Compound	Case	Method	Remark	Thermodynamically stable charge state with EF at the valence band maximum of amorphous HfO2 [e]	Equilibrium charge state at EF = EC in a-HfO2 [e]
near-interfacial V_O defect with one N atom added, a-HfO2 on a-Al2O3	within non-crystalline Al2O3, 0.1 Å from interface no. 1	TASK	one site in one model; shallow levels aren't counted; the defect moves or rebonds away from this site; includes a wider rearrangement of the stack; its depth differs with its charge	4	-1
Mg on Hf's site near the interface of amorphous HfO2 on amorphous SiO2	0.2 Å into the amorphous SiO2 from interface 2, at a site bonded to 7 O	hybrid DFT (HSE06)	one site in one model; shallow levels aren't counted; includes a wider rearrangement of the stack	0.00	-2